[LAK on r²SCAN geometries] InGaZnO4 (amorphous, quench rate = 3 K/ps), O atom (bonded to 2 In and 1 Ga; 3.03 Å from the defect) at interstitial H (charge +1; as a hydroxyl; nearest metals In at 2.5 Å, In at 2.7 Å, In at 2.7 Å, Zn at 2.7 Å and Ga at 2.7 Å) (remark: such values missed their lab check; a learned potential made the glass): ¹⁷O C_Q = 5.28 MHz